Computed values

crystal & system & method & remark & permanent energy change from the Ne impact (relaxed slab with the Ne and any ejected species at rest, vs. untouched slab and free projectile) [eV] \\
\hline
F/Si(100)-(2×1) (two F per dimer, one on each atom) & one impact of a neutral 25 eV Ne atom, perpendicular incidence, path 1.31 Å from one Si lying 2.5 Å below the top and 0.63 Å from a second Si lying 3.9 Å below the top, slab temperature 0 K & RPBE on r2SCAN geometries & not checked against measurements; not converged with the k-mesh; one trajectory, not a mean & 6.82 \\